First-principles data

r2SCAN+rVV10 run on hydroxylated α-cristobalite SiO2(101) (single silanols, 4.9 OH/nm²), O atom (in C5H14OSbSeSi; bonded to C and Sb; accepting an H bond from O) of the adsorbed product of the step O-Sb(OEt)2* + Se(SiMe3)2 → O-Sb(OEt)(Se(SiMe3))* + SiMe3(OEt) (earlier: Sb(OEt)3 binds at O-H and loses OEt as EtOH), at a coverage of 0.61/nm² (remark: the product may have lower forms) finished: d(O–C) = 1.44 Å, d(O–Sb) = 1.98 Å, H···A distance as acceptor A in O–H···A = 1.66 Å, Δz above the uppermost heavy atom of the adsorbate-free surface = 1.3 Å